Relaxed structures from a DFT study of Sn on Ga's site at the As core of the Lomer edge dislocation in GaAs (F-43m)

They can include metastable forms and reference structures, such as a clean host or a free molecule. Learned potentials proposed many of the starting structures, and made any amorphous part.

The defect in the dipole's cell (As280Ga279Sn, charge -1), relaxed in r2SCAN:
560
Lattice="19.9079 -20.1493 -2.0116 19.9108 20.1493 1.9971 0 0 16.0337" pbc="T T T"
Ga 19.977 -17.994 -0.008
As 22.065 -16.558 -0.009
As 18.105 -16.494 -0.008
Ga 24.436 -12.279 -0.009
Ga 16.544 -12.151 -0.007
Ga 20.446 -12.246 -0.008
Ga 12.63 -11.994 -0.005
As 26.509 -10.879 -0.01
As 18.529 -10.761 -0.007
As 22.455 -10.809 -0.009
As 10.615 -10.687 -0.005
As 14.635 -10.689 -0.006
Ga 8.635 -6.685 -0.004
Ga 12.594 -6.684 -0.006
Ga 16.489 -6.574 -0.008
Ga 20.353 -6.483 -0.011
Ga 24.366 -6.469 -0.014
Ga 28.462 -6.377 -0.015
Ga 32.589 -6.377 -0.016
As 10.614 -5.368 -0.004
As 6.733 -5.231 -0.004
As 14.497 -5.231 -0.006
As 18.339 -5.042 -0.006
As 22.293 -5.03 -0.005
As 26.324 -4.97 0.003
As 34.725 -4.97 0.001
As 30.525 -4.911 -0.02
Ga 9.4 -1.243 -0.005
Ga 11.83 -1.243 -0.005
Ga 5.574 -0.821 -0.003
Ga 15.655 -0.821 -0.008
Ga 1.58 -0.736 -0.005
Ga 19.65 -0.736 -0.011
Ga 23.664 -0.689 -0.013
Ga 37.387 -0.688 -0.019
Ga 27.653 -0.581 -0.012
Ga 33.397 -0.579 -0.015
As 19.601 -19.392 2
Ga 18.308 -15.085 2
Ga 22.27 -15.136 1.997
As 20.341 -13.665 1.998
As 24.354 -13.732 1.996
As 16.475 -13.528 1.998
Ga 18.525 -9.367 1.998
Ga 22.452 -9.365 1.996
Ga 26.498 -9.387 1.995
Ga 30.525 -9.39 1.994
Ga 10.615 -9.344 1.999
Ga 14.623 -9.344 1.998
As 8.608 -8.026 2.001
As 12.621 -8.025 1.999
As 16.572 -7.941 1.998
As 20.462 -7.904 1.997
As 24.455 -7.927 1.995
As 28.504 -7.873 1.994
Ga 10.615 -4.036 2
Ga 6.86 -3.872 2.001
Ga 14.37 -3.872 1.999
Ga 18.11 -3.63 1.997
Ga 22.017 -3.599 1.996
Ga 26 -3.499 1.994
Ga 35.048 -3.498 1.991
Sn 30.526 -3.028 2.006
As 8.798 -2.515 2
As 12.432 -2.516 2
As 5.154 -2.211 2.003
As 16.076 -2.211 1.998
As 19.97 -2.138 1.997
As 23.893 -2.107 1.997
As 37.156 -2.105 1.99
As 27.822 -1.93 1.99
As 33.228 -1.927 1.987
Ga 8.195 1.915 2.002
Ga 13.037 1.915 1.999
Ga 4.075 2.105 2.004
Ga 17.157 2.105 1.997
Ga 21.163 2.155 1.997
Ga 25.086 2.23 1.996
Ga 35.966 2.231 1.99
Ga 28.796 2.65 1.993
Ga 32.255 2.651 1.992
As 10.615 3.116 2.001
As 6.255 3.475 2.002
As 14.976 3.474 1.999
As 19.074 3.591 1.998
As 23.035 3.654 1.996
As 26.773 3.914 1.994
As 34.279 3.915 1.991
As 30.525 4.255 1.993
Ga 8.602 7.729 2.001
Ga 12.631 7.729 2
Ga 16.705 7.869 1.999
Ga 20.695 7.903 1.997
Ga 24.597 7.997 1.995
Ga 28.511 8.155 1.993
As 10.616 9.253 2.001
As 14.631 9.27 2
As 18.686 9.339 1.998
As 22.612 9.388 1.995
As 26.505 9.459 1.994
Ga 24.652 13.576 1.993
Ga 16.776 13.68 1.995
Ga 20.787 13.666 1.994
As 18.848 15.12 2.001
As 22.801 15.107 1.997
Ga 19.973 -17.995 4.006
As 22.062 -16.558 4.002
As 18.105 -16.491 4.011
Ga 24.435 -12.279 4
Ga 16.543 -12.152 4.003
Ga 20.445 -12.246 4.003
Ga 12.629 -11.994 4.002
As 26.509 -10.879 4
As 18.528 -10.761 4.002
As 22.454 -10.809 4.001
As 10.615 -10.686 4.004
As 14.634 -10.689 4.003
Ga 8.636 -6.685 4.006
Ga 12.594 -6.684 4.004
Ga 16.489 -6.573 4.004
Ga 20.353 -6.482 4.003
Ga 24.367 -6.468 4.003
Ga 28.46 -6.382 4.006
Ga 32.589 -6.382 4.006
As 10.614 -5.368 4.004
As 6.733 -5.231 4.006
As 14.497 -5.231 4.004
As 18.339 -5.041 4.001
As 22.293 -5.029 3.997
As 26.325 -4.969 3.985
As 34.724 -4.97 3.982
As 30.525 -4.922 4.017
Ga 9.4 -1.243 4.006
Ga 11.83 -1.243 4.006
Ga 5.574 -0.821 4.009
Ga 15.655 -0.82 4.004
Ga 1.58 -0.736 4.012
Ga 19.651 -0.735 4.005
Ga 23.664 -0.688 4.005
Ga 37.387 -0.688 3.999
Ga 27.657 -0.583 3.996
Ga 33.394 -0.582 3.994
As 7.764 0.534 4.007
As 13.466 0.534 4.004
As 3.706 0.702 4.01
As 17.524 0.703 4.003
As 21.538 0.757 4.004
As 25.527 0.865 4.021
As 35.525 0.866 4.015
As 29.271 1.294 3.988
As 31.781 1.295 3.987
Ga 10.616 4.643 4.006
Ga 6.411 4.917 4.007
Ga 14.821 4.917 4.004
Ga 18.871 5.013 4.003
Ga 22.833 5.063 4.004
Ga 26.679 5.288 3.998
Ga 34.373 5.289 3.995
Ga 30.526 5.557 3.994
As 8.585 6.224 4.006
As 12.647 6.223 4.005
As 16.786 6.417 4.004
As 20.8 6.483 4.002
As 24.665 6.62 3.999
As 28.517 6.821 3.997
As 32.535 6.821 3.995
Ga 14.643 10.762 4.004
Ga 18.689 10.784 4.003
Ga 22.616 10.781 4
Ga 26.518 10.804 3.999
As 16.686 12.222 4.003
As 20.679 12.245 4.001
As 24.569 12.208 3.999
As 12.637 12.276 4.005
Ga 23.031 16.519 4.001
Ga 19.124 16.551 4.002
As 21.171 18.011 4.001
As 19.566 -19.402 6.005
Ga 18.306 -15.086 6.014
Ga 22.267 -15.137 6.007
As 20.339 -13.665 6.009
As 24.352 -13.733 6.005
As 16.473 -13.528 6.007
Ga 18.523 -9.368 6.008
Ga 22.451 -9.365 6.006
Ga 26.495 -9.396 6.011
Ga 30.525 -9.389 6.003
Ga 10.615 -9.344 6.008
Ga 14.622 -9.344 6.008
As 8.608 -8.026 6.01
As 12.621 -8.025 6.008
As 16.571 -7.942 6.008
As 20.46 -7.906 6.007
As 24.455 -7.93 6.005
As 28.495 -7.882 6.008
Ga 10.615 -4.035 6.008
Ga 6.848 -3.87 6.01
Ga 14.383 -3.869 6.008
Ga 18.149 -3.628 6.005
Ga 22.114 -3.597 6.001
Ga 26.206 -3.52 5.991
Ga 34.845 -3.521 5.989
Ga 30.525 -3.39 5.978
As 8.792 -2.516 6.009
As 12.438 -2.517 6.01
As 5.13 -2.215 6.01
As 16.1 -2.214 6.006
As 20.031 -2.146 6.004
As 24.037 -2.115 6
As 37.013 -2.115 5.994
As 28.194 -2.016 5.972
As 32.856 -2.016 5.969
Ga 8.193 1.914 6.012
Ga 13.038 1.914 6.009
Ga 4.072 2.104 6.015
Ga 17.16 2.104 6.009
Ga 21.167 2.154 6.01
Ga 25.082 2.231 6.022
Ga 35.969 2.232 6.016
Ga 28.793 2.651 5.981
Ga 32.259 2.653 5.98
As 10.615 3.115 6.011
As 6.253 3.474 6.012
As 14.978 3.474 6.009
As 19.077 3.59 6.009
As 23.035 3.657 6.015
As 26.77 3.915 6.002
As 34.282 3.916 5.999
As 30.525 4.254 5.996
Ga 8.601 7.729 6.011
Ga 12.631 7.729 6.01
Ga 16.706 7.87 6.008
Ga 20.696 7.903 6.008
Ga 24.598 7.997 6.004
Ga 28.512 8.155 6.001
As 10.616 9.253 6.01
As 14.632 9.27 6.01
As 18.687 9.339 6.008
As 22.613 9.388 6.005
As 26.506 9.459 6.003
Ga 24.652 13.576 6.005
Ga 16.774 13.681 6.011
Ga 20.787 13.666 6.009
As 18.847 15.119 6.003
As 22.801 15.107 6.004
Ga 19.957 -18.003 8.009
As 22.051 -16.564 8.007
As 18.08 -16.511 8.009
Ga 24.433 -12.282 8.011
Ga 16.54 -12.152 8.011
Ga 20.447 -12.243 8.01
Ga 12.627 -11.994 8.012
As 26.508 -10.885 8.012
As 18.527 -10.762 8.011
As 22.456 -10.808 8.01
As 10.615 -10.685 8.013
As 14.632 -10.689 8.012
Ga 8.634 -6.683 8.014
Ga 12.596 -6.682 8.012
Ga 16.494 -6.571 8.011
Ga 20.363 -6.478 8.009
Ga 24.375 -6.466 8.006
Ga 28.466 -6.373 8.004
Ga 32.584 -6.373 8.002
As 10.614 -5.368 8.013
As 6.73 -5.231 8.014
As 14.5 -5.231 8.012
As 18.348 -5.041 8.009
As 22.31 -5.028 8.007
As 26.349 -4.972 8.003
As 34.7 -4.972 8
As 30.525 -4.847 8.008
Ga 9.399 -1.241 8.013
Ga 11.832 -1.242 8.013
Ga 5.56 -0.824 8.015
Ga 15.67 -0.823 8.011
Ga 1.55 -0.742 8.016
Ga 19.681 -0.742 8.009
Ga 23.718 -0.699 8.006
Ga 37.332 -0.699 8.001
Ga 27.812 -0.635 7.993
Ga 33.239 -0.635 7.99
As 7.755 0.53 8.014
As 13.475 0.531 8.011
As 3.687 0.696 8.016
As 17.543 0.697 8.009
As 21.573 0.747 8.009
As 25.61 0.819 8.005
As 35.442 0.82 7.999
As 29.281 1.329 8
As 31.771 1.33 7.999
Ga 10.616 4.642 8.015
Ga 6.409 4.917 8.017
Ga 14.823 4.916 8.013
Ga 18.873 5.012 8.013
Ga 22.835 5.062 8.018
Ga 26.683 5.29 8.004
Ga 34.369 5.291 8.001
Ga 30.526 5.554 8.001
As 8.584 6.222 8.015
As 12.648 6.222 8.014
As 16.788 6.416 8.013
As 20.801 6.483 8.014
As 24.667 6.619 8.008
As 28.519 6.821 8.006
As 32.532 6.822 8.004
Ga 14.647 10.753 8.022
Ga 18.689 10.784 8.013
Ga 22.617 10.78 8.01
Ga 26.519 10.804 8.008
As 16.686 12.219 8.013
As 20.68 12.242 8.012
As 24.57 12.207 8.009
As 12.647 12.266 8.019
Ga 22.992 16.52 8.008
Ga 19.028 16.552 8.007
As 21.11 18.003 8.008
As 19.566 -19.402 10.014
Ga 18.305 -15.087 10.004
Ga 22.265 -15.14 10.01
As 20.338 -13.667 10.009
As 24.349 -13.738 10.011
As 16.473 -13.53 10.014
Ga 18.527 -9.366 10.014
Ga 22.455 -9.363 10.013
Ga 26.5 -9.388 10.012
Ga 30.525 -9.391 10.011
Ga 10.615 -9.343 10.017
Ga 14.623 -9.343 10.015
As 8.608 -8.025 10.018
As 12.621 -8.025 10.016
As 16.573 -7.941 10.015
As 20.465 -7.903 10.013
As 24.461 -7.925 10.012
As 28.509 -7.867 10.012
Ga 10.615 -4.034 10.017
Ga 6.846 -3.869 10.018
Ga 14.385 -3.868 10.016
Ga 18.155 -3.627 10.014
Ga 22.125 -3.597 10.013
Ga 26.217 -3.521 10.011
Ga 34.833 -3.521 10.009
Ga 30.526 -3.363 10.013
As 8.791 -2.516 10.017
As 12.439 -2.517 10.017
As 5.125 -2.216 10.019
As 16.105 -2.215 10.015
As 20.041 -2.148 10.014
As 24.051 -2.117 10.013
As 36.999 -2.117 10.007
As 28.216 -2.024 10.01
As 32.835 -2.023 10.008
Ga 8.187 1.912 10.018
Ga 13.043 1.912 10.015
Ga 4.061 2.1 10.02
Ga 17.17 2.1 10.014
Ga 21.183 2.146 10.013
Ga 25.121 2.198 10.012
Ga 35.93 2.199 10.006
Ga 28.792 2.661 10.01
Ga 32.26 2.662 10.008
As 10.615 3.111 10.017
As 6.247 3.47 10.018
As 14.984 3.47 10.016
As 19.089 3.585 10.014
As 23.06 3.637 10.013
As 26.77 3.919 10.01
As 34.281 3.92 10.008
As 30.525 4.259 10.009
Ga 8.602 7.727 10.02
Ga 12.63 7.726 10.019
Ga 16.708 7.866 10.02
Ga 20.694 7.906 10.014
Ga 24.601 7.996 10.013
Ga 28.514 8.154 10.011
As 10.616 9.252 10.018
As 14.633 9.263 10.022
As 18.685 9.34 10.016
As 22.614 9.387 10.014
As 26.508 9.459 10.012
Ga 24.648 13.578 10.012
Ga 16.767 13.683 10.015
Ga 20.778 13.67 10.014
As 18.831 15.121 10.013
As 22.793 15.107 10.013
Ga 19.973 -17.996 12.012
As 22.062 -16.56 12.015
As 18.106 -16.491 12.007
Ga 24.433 -12.283 12.012
Ga 16.542 -12.153 12.017
Ga 20.444 -12.248 12.014
Ga 12.629 -11.994 12.02
As 26.508 -10.885 12.011
As 18.527 -10.762 12.017
As 22.453 -10.812 12.014
As 10.615 -10.687 12.021
As 14.634 -10.69 12.018
Ga 8.634 -6.683 12.022
Ga 12.596 -6.682 12.02
Ga 16.494 -6.571 12.019
Ga 20.363 -6.479 12.017
Ga 24.375 -6.466 12.017
Ga 28.467 -6.373 12.02
Ga 32.584 -6.373 12.019
As 10.614 -5.367 12.021
As 6.73 -5.231 12.022
As 14.5 -5.23 12.02
As 18.348 -5.041 12.018
As 22.31 -5.028 12.018
As 26.349 -4.972 12.02
As 34.7 -4.972 12.017
As 30.525 -4.846 12.019
Ga 9.399 -1.241 12.021
Ga 11.832 -1.242 12.021
Ga 5.56 -0.823 12.023
Ga 15.67 -0.823 12.019
Ga 1.55 -0.742 12.025
Ga 19.681 -0.742 12.018
Ga 23.718 -0.699 12.019
Ga 37.332 -0.699 12.013
Ga 27.812 -0.635 12.027
Ga 33.24 -0.634 12.025
As 7.755 0.53 12.023
As 13.475 0.531 12.02
As 3.687 0.697 12.025
As 17.543 0.697 12.018
As 21.573 0.747 12.018
As 25.609 0.82 12.019
As 35.443 0.821 12.014
As 29.281 1.329 12.02
As 31.771 1.33 12.018
Ga 10.616 4.639 12.02
Ga 6.409 4.915 12.022
Ga 14.823 4.914 12.019
Ga 18.876 5.009 12.017
Ga 22.834 5.062 12.008
Ga 26.683 5.289 12.018
Ga 34.369 5.29 12.015
Ga 30.526 5.553 12.018
As 8.585 6.219 12.022
As 12.647 6.219 12.021
As 16.791 6.41 12.019
As 20.802 6.482 12.013
As 24.668 6.618 12.015
As 28.519 6.82 12.015
As 32.532 6.821 12.013
Ga 14.641 10.761 12.021
Ga 18.686 10.785 12.019
Ga 22.614 10.782 12.016
Ga 26.518 10.805 12.016
As 16.68 12.224 12.02
As 20.675 12.246 12.018
As 24.568 12.208 12.016
As 12.632 12.282 12.023
Ga 22.986 16.521 12.017
Ga 19.017 16.553 12.019
As 21.101 18.001 12.017
As 19.601 -19.392 14.018
Ga 18.308 -15.085 14.019
Ga 22.269 -15.136 14.019
As 20.341 -13.666 14.02
As 24.354 -13.732 14.019
As 16.475 -13.528 14.023
Ga 18.524 -9.369 14.021
Ga 22.451 -9.367 14.018
Ga 26.495 -9.395 14.013
Ga 30.524 -9.389 14.019
Ga 10.615 -9.345 14.025
Ga 14.622 -9.344 14.022
As 8.608 -8.027 14.025
As 12.621 -8.026 14.023
As 16.571 -7.942 14.022
As 20.461 -7.906 14.019
As 24.454 -7.932 14.017
As 28.496 -7.88 14.017
Ga 10.615 -4.034 14.025
Ga 6.848 -3.869 14.026
Ga 14.383 -3.869 14.024
Ga 18.149 -3.628 14.023
Ga 22.114 -3.597 14.024
Ga 26.205 -3.52 14.03
Ga 34.845 -3.52 14.028
Ga 30.525 -3.385 14.047
As 8.792 -2.516 14.024
As 12.438 -2.517 14.025
As 5.13 -2.215 14.028
As 16.101 -2.214 14.024
As 20.032 -2.146 14.024
As 24.037 -2.115 14.025
As 37.013 -2.115 14.02
As 28.193 -2.015 14.048
As 32.857 -2.014 14.046
Ga 8.193 1.913 14.026
Ga 13.038 1.913 14.023
Ga 4.071 2.103 14.026
Ga 17.16 2.104 14.019
Ga 21.167 2.152 14.017
Ga 25.081 2.232 14.001
Ga 35.97 2.232 13.996
Ga 28.793 2.651 14.039
Ga 32.259 2.653 14.037
As 10.615 3.113 14.025
As 6.253 3.473 14.026
As 14.978 3.472 14.023
As 19.078 3.588 14.021
As 23.034 3.657 14.011
As 26.77 3.915 14.02
As 34.282 3.916 14.017
As 30.525 4.254 14.023
Ga 8.602 7.726 14.024
Ga 12.63 7.726 14.023
Ga 16.707 7.866 14.02
Ga 20.697 7.901 14.019
Ga 24.598 7.996 14.019
Ga 28.512 8.154 14.019
As 10.616 9.252 14.026
As 14.633 9.264 14.021
As 18.687 9.337 14.021
As 22.613 9.387 14.019
As 26.506 9.458 14.019
Ga 24.647 13.578 14.02
Ga 16.767 13.683 14.025
Ga 20.778 13.67 14.022
As 18.831 15.121 14.024
As 22.793 15.108 14.022
As 7.763 0.534 16.031
As 13.466 0.534 16.028
As 3.706 0.702 16.031
As 17.524 0.703 16.025
As 21.539 0.756 16.023
As 25.525 0.867 16.003
As 35.527 0.868 15.997
As 29.271 1.293 16.032
As 31.781 1.296 16.03
Ga 10.616 4.642 16.029
Ga 6.411 4.917 16.031
Ga 14.821 4.916 16.027
Ga 18.871 5.012 16.026
Ga 22.833 5.063 16.023
Ga 26.679 5.288 16.024
Ga 34.373 5.289 16.021
Ga 30.526 5.557 16.024
As 8.585 6.223 16.03
As 12.647 6.222 16.029
As 16.786 6.416 16.027
As 20.8 6.482 16.025
As 24.665 6.62 16.024
As 28.517 6.82 16.023
As 32.535 6.821 16.021
Ga 14.646 10.754 16.023
Ga 18.69 10.781 16.025
Ga 22.617 10.78 16.023
Ga 26.518 10.804 16.023
As 16.687 12.218 16.026
As 20.68 12.242 16.024
As 24.569 12.207 16.023
As 12.645 12.269 16.028
Ga 22.992 16.521 16.026
Ga 19.028 16.552 16.031
As 21.11 18.003 16.027
